Calculated properties

Within optB88-vdW, W$_3$MoSe$_6$Te$_2$ in Pmm2, No. 25 (+3.6% [010]/[001] shear strain) is found to have an electron effective mass of 0.69 m_0.
Within TPSS, brownmillerite Sr2In2O5 in Ima2 (+0.8% uniaxial strain along [100]) is found to have an electron effective mass of 0.30 m_0.
Within rVV10, BaSrTi$_2$O$_6$ (barium strontium titanium oxide) in Pm, No. 6 is found to have an electron effective mass of 0.65 m_0.
Within r2SCAN, TiSiC2 in Cm (+0.8% biaxial strain in the (001) plane) (remark: doubtful) is found to have an electron effective mass of 5.38 m_0.
Within GLLB-SC, a 2D sheet of Hf$_2$SnS$_3$Se$_3$ (+3% in-plane biaxial strain) is found to have an electron effective mass of 0.45 m_0.
Within MS2, NaLaO$_2$ (sodium lanthanum oxide) in R$\bar{3}$m, No. 166 is found to have an electron effective mass of 1.27 m_0.
Within GLLB-SC, a sheet of PbTiBr6 (+3.2% uniaxial strain along a shortest lattice vector, other dimensions held) is found to have an electron effective mass of 3.48 m_0.
Within mBJ, w-BN (-0.75% isotropic strain within the (0001) plane) is found to have an electron effective mass of 0.44 m_0.
Within PBE, AuCu$_2$I$_3$ (gold copper iodide) in P3m1, No. 156 is found to have an electron effective mass of 0.11 m_0.
MgSn$_5$O$_6$ (magnesium tin oxide) in P4mm, No. 99 was studied in vdW-DF-cx, where its electron effective mass equals 0.37 m_0.
Experiment gives SiC (P63mc) an electron mass of 0.36 m_e (4H, 300 K). 4H-SiC was studied in PBEsol, where its electron effective mass equals 0.35 m_0.
Within rev-vdW-DF2, MnPO$_3$ in C2/m, No. 12 is found to have an electron effective mass of 2.36 m_0.
Within mBJ, Cs$_3$AgO (cesium silver oxide) in P6$_3$/mmc, No. 194 (-3% biaxial (10$\bar{1}$0) strain at constant perpendicular cell length) (remark: doubtful) is found to have an electron effective mass of 0.53 m_0.
Experimentally, CuI (F-43m) has an electron mass of 0.33 m_e (weighted average over directions). gamma-CuI in F-43m was studied in AM05, where its electron effective mass equals 0.15 m_0.
HgZnPI in Pmm2, No. 25 (+2% isotropic strain within the (001) plane) was studied in PBEsol, where its electron effective mass equals 0.15 m_0.
Within PBE, GaAl3As4 in Cm (+3% shear strain between [001] and [010]) is found to have an electron effective mass of 0.13 m_0.
PbMg$_2$I$_6$ (lead magnesium iodide) in R3m, No. 160 was studied in PBE+D3(BJ), where its electron effective mass equals 0.64 m_0.
Within LDA, ScLaLuAlO$_6$ in R3, No. 146 is found to have an electron effective mass of 2.83 m_0.
Within LDA (VWN), Li$_5$Cl$_4$Br in I4/mmm, No. 139 (16 GPa) is found to have an electron effective mass of 0.38 m_0.
In experiments on unstrained Bi2Te3 (tetradymite, R-3m), the electron mass is 0.58 m_e (density-of-states). Bi2Te3 in R-3m (-1.5% biaxial strain in the (0001) plane) was studied in PBEsol (remark: doubtful: the gap is so narrow that the bands may be inverted), where its electron effective mass equals 0.08 m_0.
Pb2TiSnO6 in P4/mmm (at 15 GPa) was studied in PBEsol (remark: doubtful), where its electron effective mass equals 0.66 m_0.
When unstrained SnS (Pnma) is measured, the electron mass is 0.45 m_e (density-of-states, approximate). herzenbergite (SnS) (-0.5% [001] uniaxial strain) was studied in revPBE (remark: doubtful), where its electron effective mass equals 0.18 m_0.
Within r2SCAN, Li$_4$GeCO$_6$ in C2, No. 5 (16 GPa) (remark: doubtful) is found to have an electron effective mass of 1.60 m_0.
Within r2SCAN+D3(BJ), InSb3STe2Se3 in Cm (remark: doubtful: the gap is so narrow that the bands may be inverted) is found to have an electron effective mass of 0.18 m_0.
MgSnS2 in P4/nmm was studied in r2SCAN, where its electron effective mass equals 0.62 m_0.
AlGaN$_2$ (aluminum gallium nitride) in P3m1, No. 156 (-1.5% [1$\bar{1}$00] uniaxial strain, lateral dimensions fixed) was studied in PBE, where its electron effective mass equals 0.23 m_0.
Within LDA, Cd$_3$ZnSe$_2$Te$_2$ in Cm, No. 8 (-2% [001] uniaxial strain) is found to have an electron effective mass of 0.05 m_0.
Within r2SCAN+rVV10, InBN$_2$ in Aem2, No. 39 is found to have an electron effective mass of 0.47 m_0.
TiSiO4 in Cmmm (-1% biaxial strain in the (001) plane) was studied in PBE, where its electron effective mass equals 0.85 m_0.
Within r2SCAN, HfTiO$_4$ (hafnium titanium oxide) in C2/m, No. 12 (+1.5% isotropic strain within the (001) plane) is found to have an electron effective mass of 2.45 m_0.
Within PBE, B3 AlP is found to have an electron effective mass of 0.33 m_0.
Within PBEsol, Lu$_2$Hf$_2$O$_7$ pyrochlore is found to have an electron effective mass of 0.52 m_0.